formula	case	method	remark	infrared band strength per cell for out-of-plane polarisation [km/mol]
OH-terminated α-cristobalite SiO2(101) with 4.9 single Si-OH groups per nm²	band of the Si-O stretch of OH bonded to Si (one mode per cell) at the reacting site after the step O-MoCl4* + H2S → O-MoCl3(SH)* + HCl (earlier: MoCl5 binds at O-H and loses Cl as HCl), 1.6 nm² cell	r2SCAN+rVV10	not checked against measurements; the product may have lower forms	9.4
a-InGaZnO4 (6.9 OH/nm²)	band of the bend of OH bonded to Ga and In (the 3rd highest in wavenumber of 4 such; 2 modes per cell) at the reacting site before the step O-H* + O-AlCl2* → (O)2AlCl* + HCl (earlier: AlCl3 monomer binds at O-H and loses Cl as HCl), 1.2 nm² cell	rev-vdW-DF2	not checked against measurements; one small patch, and a learned potential made the glass; other bonds also changed, which the equation doesn't show	14
β-Si3N4(0001) with 6.0 NH2 and 6.0 NH per nm²	band of the scissor of CH2 bonded to C and N (mixed with the antisymmetric deformation of CH3 bonded to N; antisymmetric deformation of CH3 bonded to C; one mode per cell) at the reacting site after the step N-Hf(NH2)(NEtMe)2* + NH3 → N-Hf(NH2)2(NEtMe)* + HNEtMe (earlier: Hf(NEtMe)4 binds at N-H and loses NEtMe as HNEtMe, then NH3 replaces the grafted group's NEtMe with NH2, releasing HNEtMe), 1.5 nm² cell	r2SCAN+rVV10	not checked against measurements; the product may have lower forms	0.0
otherwise H-saturated Si(110) surface	band of the bend of GeH bonded to Ge and two Si (2 modes per cell) at the reacting site after the step GeH4(g) → GeH3* + H* (at two bonded surface atoms (bare Ge and bare Ge)), 1.3 nm² cell	DFT (PBEsol)	not checked against measurements; the product may have lower forms	0.8
pristine Ru(0001)	band of the torsion of CH3 bonded to three Ru (one mode per cell) at the reacting site after the step NMe2* → NMe* + CH3* (earlier: NMe2 is adsorbed alone), 1.0 nm² cell	rev-vdW-DF2	not checked against measurements; the product may have lower forms	0.0
pristine Ir(111)	band of the rock of CH3 bonded to Si (the highest in wavenumber of 3 such; 3 modes per cell) at the reacting site before the step Cl* + SiMe3* → SiMe3Cl (earlier: SiMe3Cl dissociates at its bond to Cl), 1.0 nm² cell	rev-vdW-DF2	not checked against measurements	56
α-Al2O3(0001) (hydroxylated, bridging OH: 15.3 nm⁻²)	band of the skeletal bend at C bonded to O and Ru (mixed with the skeletal bend at Ru bonded to six C and O; the highest in wavenumber of 3 such; one mode per cell) at the reacting site after the step Ru(dmbd)(CO)3 → Ru(dmbd)(CO)2* + CO (dmbd = 2,3-dimethylbutadiene), 1.4 nm² cell	r2SCAN+rVV10	not checked against measurements; the product may have lower forms	5.9